Computed values

With DFT-LDA, we obtain for Cd2Hg3STe4 (space group Cm) a ΔH_f of -0.26 eV atom⁻¹. With r²SCAN, we obtain for cubic La₂InSi (space group #225) (on the lattice of La2InGa) a mean nearest-neighbor separation of 3.353 Å and a mean bond length between the Si site and its 8 nearest neighbours of 3.353 Å. Calculations on HfTi2Te6 (space group P-31m) with HSE06+D3(BJ) yield a calculated VBM–CBM gap of 0.00 eV. Calculations on tetragonal ZrGa₂Al₃ (space group #115) with SevenNet-0 (machine-learned potential) yield a volume of 18.1 Å³/atom. With GGA-PBEsol, we obtain for CaMg2Se3 (space group Immm) a volume of 22.0 Å³/atom. Calculations on trigonal NbMoSe₂Te₂ (space group #156) with optB88-vdW yield a ΔH_f of -0.53 eV atom⁻¹. With HSE, we obtain for TaZrVN3 (space group P-6) (remark: doubtful: it includes the strain energy of another functional's geometry) a ΔH_f of -1.19 eV atom⁻¹. With HSE, we obtain for ZrTiCo2Si2 (space group Imma) a ΔH_f of -0.66 eV atom⁻¹.